Crystal  Case  Theory  Remark  d(C_ads–Ru_surf), shortest [Å]  max. C-C bond length (adsorbate) [Å]
adsorbed CHCHCHC(CH)CHC on Ru(0001) with preadsorbed O at 3.9 atoms/nm²  1.02 nm² surface supercell  rev-vdW-DF2  the layer rearranges into a higher form than its reference, and a lower one may exist  1.99  1.50